Within DFT (PBEsol), Pca2₁ HfO2 with 12.5% Eu on cation sites, compensated by vacancies on 3.12% of O sites (zero pressure, one Hf28Eu4O62 SQS) (remark: not checked against measurements) is found to have a lattice constant a of 5.255 Å, a lattice constant b of 5.067 Å and a lattice constant c of 5.119 Å.
Within optB88-vdW//rev-vdW-DF2, Cu2Al3 (P-3m1) is found to have a harmonic enthalpy of formation at 298 K of -0.180 eV/atom.
an Ni atom dissolved interstitially in amorphous Al2O3 (defect charge +3, E_F at mid-gap, mean over cells (lowest-energy site in each)) was studied in DD-PBE0 on r2SCAN geometries (remark: not checked against measurements; a learned potential made the glass; charge or spin leaves the guest in some cells; the glass settled further in some cells; this method may prefer other sites), where its solution energy (against a free Ni atom) equals -0.61 eV.
Within PBEsol on r2SCAN+rVV10 geometries, a shorted capacitor of polar (Pca21) Hf0.5Zr0.5O2 (001) between Si-ended CoSi2(001) electrodes (10 cation planes thick, ordered alloy, fluorite-type CoSi2 strained to fit the film, abrupt single-domain model, polarization counted from cubic fluorite) (remark: the same calculation in HSE06 missed its lab check; the electrode is strained by up to 5.1%) is found to have an electron barrier (interface that the polarization points away from) of 1.29 eV, an electron barrier (interface that the polarization points toward) of 1.26 eV, a hole barrier (interface that the polarization points away from) of 2.73 eV and a hole barrier (interface that the polarization points toward) of 2.75 eV.
A Mo-for-Ta substitution in TaSi2 (P6222) (Δμ_i ≤ 0 and vacancy E_f ≥ 0 as the only bounds on the rich limits, no limits from other compounds) was studied in DFT (r2SCAN) (remark: not checked against measurements), where its solution energy (Ta-rich, Mo from bulk Mo) equals 0.22 eV and its solution energy (Si-rich, Mo from bulk Mo) equals -1.16 eV.
Within DFT (r2SCAN), an O atom (bonded to 2 In and 2 Zn at 1.89 to 2.29 Å) in In-Ga-Zn oxide (amorphous, 5:1:3 metal atomic ratio) (sample 4, generated by quenching, no defect introduced) (remark: such values missed their lab check; a learned potential made the glass) is found to have a quadrupole coupling C_Q of ¹⁷O of 1.85 MHz and a field-gradient asymmetry η of 0.39.
Within hybrid DFT (HSE06), tin-doped tetragonal-phase Hf0.5Zr0.5O2 (P42/nmc), doping level 18.8% of cation sites (zero pressure, one Hf13Zr13Sn6O64 SQS) (remark: not checked against measurements; the tetragonal cell is distorted, and is tetragonal only on average) is found to have a mean optical permittivity of 4.43.
the gas-phase dissociation Fe(CO)4(NCMe) → Fe(CO)4 + MeCN (NCMe: acetonitrile) was studied in B2GP-PLYP-D3(BJ)//ωB97X-D3(BJ) (remark: not checked against measurements; the double hybrid and the other functionals disagree; a ground state's spin is unsure; spin-contaminated), where its bond dissociation energy at 0 K equals 2.40 eV.
A Hf vacancy defect in HfSiO4 (I41/amd) (total magnetization (μB): 0 for q = -2, 1 for q = -3) was studied in DD-r2SCAN (remark: a lower electronic state was found; one charge is never the lowest (negative U); one vibration describes it poorly; from an extrapolated curve; such barriers missed their lab check, and real ones can be far lower), where its classical capture barrier from the configuration-coordinate curves (electron capture at charge -2) equals 0.04 eV.
Within LAK on r2SCAN geometries, the O atom (of those within 4 Å) whose 1s level changes most at an O vacancy holding two H (charge 0) in amorphous Ga2O3 (remark: such values missed their lab check; a learned potential made the glass) is found to have a size of the quadrupole coupling C_Q of ¹⁷O (mean over 4 sites) of 5.40 MHz, a size of the quadrupole coupling C_Q of ¹⁷O (lowest of 4 sites) of 4.88 MHz, a size of the quadrupole coupling C_Q of ¹⁷O (highest of 4 sites) of 6.13 MHz and a scatter (1σ) of the size of the quadrupole coupling C_Q of ¹⁷O (over 4 sites) of 0.55 MHz.
polar orthorhombic (Pca21) Hf0.5Zr0.5O2 with Ge on 6.25% of the cation sites and Ti on 6.25% of the cation sites (stress-free, one quasi-random Hf14Zr14Ge2Ti2O64 cell) was studied in DFT (LDA) (remark: not checked against measurements), where its lattice constant a equals 5.202 Å, its lattice constant b equals 4.952 Å and its lattice constant c equals 4.991 Å.
Within RPBE, diffusion of the Nb(Cu)-Vac(Cu) complex in Cu (path: the lowest for long-range travel) (remark: a rival form or path lies close; the same calculation in PBEsol missed its lab check) is found to have a lowest principal value of the saddle's elastic dipole less the ground state's orientation average (positive if it expands the crystal) of -1.3 eV, a middle principal value of the saddle's elastic dipole less the ground state's orientation average (positive if it expands the crystal) of 1.1 eV and a highest principal value of the saddle's elastic dipole less the ground state's orientation average (positive if it expands the crystal) of 5.8 eV.